Calculated properties

TiRh3Al2(001) surface (Cmme), sites: 2 / the study of adsorption in the RPA (on RPBE's orbitals and structures) / E_top − E_other for CO (RPA, most favorable other site) -0.21 eV
Ru3Ga(001) surface (C2/m), sites: 2 / the study of adsorption in the RPA (on RPBE's orbitals and structures) / E_top − E_other for CO (RPA, most favorable other site) -0.05 eV